Calculated properties

formula	system	theory	mean Bader charge (added F bonded to 1 Si) [e]	mean F-Si bond length (added F bonded to 1 Si) [Å]
Si(100) 2×1 with each dimer OH-capped on one atom and H-capped on the other, the OH-capped atoms all on the same side of the row, and 3.4 F per nm² substituted for OH	cell area 1.18 nm²	r2SCAN+rVV10	-0.88	1.609